Computed values

## SiH3(NiPr2) adsorbate on bixbyite Y2O3(111) bearing 3.1 bridging F per nm² from fluorination, adsorbed without dissociation, 0.52/nm²
r2SCAN+rVV10 results
length of the shortest adsorbate-to-surface N-Y bond: 2.91 Å
length of the shortest adsorbate-to-surface H-Y bond: 2.24 Å
length of the shortest adsorbate-to-surface Si-O bond: 1.71 Å
largest-magnitude change in Si-H bond length on adsorption (signed): 0.125 Å
largest-magnitude change in Si-N bond length on adsorption (signed): 0.071 Å
largest-magnitude change in C-N bond length on adsorption (signed): 0.029 Å